At the r²SCAN level, a dilute Ni impurity in Ni3Sn-type La₃Al (P6₃/mmc) shows a heat of solution of Ni on Al's site of 0.38 eV, a heat of solution of Ni on Al's site at saturation of 1.04 eV and a change of volume by one atom of Ni on Al's site of -7.0 Å³.